Simulation summary

Ni4Ti3Ge4 (Immm), (001) in-plane biaxial strain of -1%
functional: r2SCAN meta-GGA
longest Ti bond length in the first coordination shell: 2.776 Å
perpendicular strain ε⊥ along the (001) normal: 0.684 %

ordered In0.5Al0.5P0.5As0.5 (P3m1)
functional: r2SCAN meta-GGA
elastic constant C33: 151.9 GPa
elastic constant C44: 30.81 GPa
Hill-averaged Poisson ratio: 0.275
empirical Vickers hardness estimate: 5.764 GPa
polycrystalline longitudinal sound velocity: 5.385 km s⁻¹
aggregate shear-wave velocity VS: 3.000 km s⁻¹